{"formula": "CoPt3Si8", "sg": "Pm-3m", "xc": "AM05", "D(E) averaged from about 0.4 eV below to about 0.4 eV above EF [states/eV per atom]": 0.184, "mixing energy relative to CoSi2 and PtSi2 in the Fm-3m structure [meV atom⁻¹]": -12.00}
{"formula": "CaZn4", "sg": "I4/mmm", "case": "on the lattice of CaAl4", "xc": "LAK", "D(E) averaged from about 0.2 eV below to about 0.2 eV above EF [states/eV per atom]": 0.500}
{"formula": "ZrSSe", "sg": "P-3m1", "xc": "r2SCAN", "remark": "doubtful: it includes the strain energy of another functional's geometry", "E_f [eV/atom]": -1.70}
{"formula": "CaLu2O4", "sg": "Fd-3m", "xc": "r2SCAN", "me* [m₀]": 0.41}